Crystal  Space group  System  Theory  Remark  Result
non-crystalline Ga-Zn oxide of metal composition Ga:Zn = 1:1  -  H atom (neighbours Zn at 1.64 Å (which has 3 O), Ga at 1.79 Å (2 O); nearest O at 2.63 and 2.65 Å) at an O vacancy holding one H (charge -1; as H on metal; the missing O was bonded to 2 Ga and 1 Zn; nearest metals Ga at 1.4 Å, Ga at 2.0 Å, Zn at 2.0 Å, Ga at 3.3 Å and Ga at 3.5 Å)  r²SCAN  such values missed their lab check, which had only other elements; a learned potential made the glass; metals trap two of the electrons; includes a lasting rearrangement of the glass  ²H NMR quadrupolar coupling parameter C_Q 0.068 MHz; electric-field-gradient (EFG) asymmetry η 0.34
excess Ag atom dissolved in P-doped SiO2 glass with P:Si of 1:8  -  charge 0, mean over cells  r²SCAN  the glass is a bond-switching model  Bader atomic charge of Ag at the migration starting point 0.12 e; M_tot (initial state of migration) 1 μ_B; nearest-neighbor distance of Ag in the initial state of migration 2.89 Å; lattice strain energy of the amorphous network before the migration jump 0.01 eV
amorphous oxide with a metal composition of In:Ga:Zn = 1:2:1  -  In atom (bonded to 6 O; 2.58 Å from the defect) at interstitial H (charge +1; as a hydroxyl; nearest metals Zn at 2.4 Å, Ga at 2.4 Å, In at 2.6 Å, In at 2.6 Å and In at 2.7 Å)  HSE06 on r²SCAN geometries  such values missed their lab check, which had only other elements; a learned potential made the glass  C_Q (e²qQ/h) of ¹¹⁵In 200 MHz
rutile GeO2  #136  silicon atom occupying a germanium lattice site complexed with an arsenic atom occupying a germanium lattice site, charge -1, C2v symmetry  PBEsol at r²SCAN's lattice  -  average distance between the defect Si atom and 4 neighboring O atoms 1.764 Å